Calculated properties

* amorphous SiO2 surface with an OH density of 4.1 nm⁻², reaction O-H* + Ge2H6 → O-GeH2(GeH3)* + H2, 1.45 nm² supercell, gas pressure 10 Pa: transition-state theory on r2SCAN+rVV10 (remark: this method missed its lab check on sticking probabilities; one patch of a glass that a learned potential made; the slab has a lower form) Arrhenius Ea of the reaction from the adsorbed state at 250 °C 1.67 eV, log10 of the attempt frequency for reaction from the adsorbed state in s⁻¹ at 250 °C 11.7, log10[k(250 °C)/s⁻¹] for the adsorbed precursor state reacting -4.5, common logarithm of the rate coefficient for the reverse process (per second) at 250 °C -5.9, log10 of the reactive sticking probability at 250 °C -16.2